Calculated properties

[ωB97M-V//r2SCAN+rVV10] H2S/a-SiO2 (dried surface, strained exposed Si, 1.4 free OH nm⁻²), coverage 0.69 per nm², intact (remark: the same calculation in r2SCAN+rVV10 missed its lab check; one small patch, and a learned potential made the glass; the surface is metastable, as it has a lower form): energy of adsorption, negative when adsorption is favorable = -0.43 eV
[HSE06-D3//r2SCAN+rVV10] atomic nitrogen adsorbate on unpassivated MgO(100), coverage 0.71 per nm² (remark: not checked against measurements): energy of adsorption, negative when adsorption is favorable = -1.00 eV, binding energy relative to ½ N2 (negative = more stable than ½ N2) = 3.91 eV
[rev-vdW-DF2//r2SCAN+rVV10] C2H2 on an unpassivated Ge(100) wafer surface, p(2×2) with buckled dimers, coverage 0.78 per nm², intact (remark: the same calculation in r2SCAN+rVV10 missed its lab check): energy of adsorption, negative when adsorption is favorable = -1.67 eV
[r2SCAN+rVV10] NH2(ads) on TiN(111) with NH termination, one NH on every next nitrogen lattice site, coverage 1.08 per nm², intact (remark: not checked against measurements; an idealized termination; at best metastable, as a reacted form is lower in r2SCAN+rVV10; a bond of the surface opens): energy of adsorption, negative when adsorption is favorable = -1.74 eV
[rev-vdW-DF2] N2H4 adsorbed on Ru(0001) precovered with 2.5 acac per nm², 1.59 nm² cell, acac: acetylacetonate (remark: this method missed its lab check on clean surfaces): Ead (negative = bound) = -2.28 eV
[r2SCAN+rVV10] O2 adsorbed on bare GaAs(110), coverage 0.74 per nm², intact (remark: this method missed its lab check; a bond of the surface opens): energy of adsorption, negative when adsorption is favorable = -0.89 eV
[rev-vdW-DF2] CH3N(CH3)CHCH2 on Al/Ni-terminated NiAl(110) (remark: this method missed its lab check): Ead (negative = bound) = -0.94 eV, formation energy referenced to gas-phase CH4, NH3 and H2 = 3.48 eV
[RPBE//rev-vdW-DF2] CO-precovered Rh(111) (7.9 CO per nm²) with adsorbed C6H6, 1.01 nm² cell (remark: the same calculation in rev-vdW-DF2 missed its lab check on clean surfaces): Ead (negative = bound) = 0.99 eV
[RPA+rSE@PBEsol//r2SCAN+rVV10] SiH4 on 2×1-reconstructed Si0.5Ge0.5(100) with both atoms of each dimer capped by one Cl, coverage 0.82 per nm², intact (remark: not checked against measurements; one random arrangement of the alloy): energy of adsorption, negative when adsorption is favorable = -0.14 eV
[RPBE//rev-vdW-DF2] MoOBr3_ads on molybdenum (111) (remark: the same calculation in rev-vdW-DF2 missed its lab check; some starts fell apart, so it may be short-lived): Ead (negative = bound) = -3.79 eV, formation energy (reference phases: Mo(s), HBr(g), H2O(g), H2(g)) = -4.71 eV
[rev-vdW-DF2] SiH3CH3 adsorbed on C49 TiSi2(021) with Si termination (a < c < b setting) (remark: this method missed its lab check): Ead (negative = bound) = -0.33 eV, formation energy referenced to gas-phase CH4, SiH4 and H2 = -0.09 eV
[r2SCAN+rVV10] AlMe3 adsorbed on AlN(0001), with NH2 on three in four of the top Al atoms and NH3 on the rest, coverage 1.00 per nm², intact (remark: not checked against measurements; the slab has an unscreened polarization field; counts from the monomer, though the vapour can be largely dimers): energy of adsorption, negative when adsorption is favorable = -1.17 eV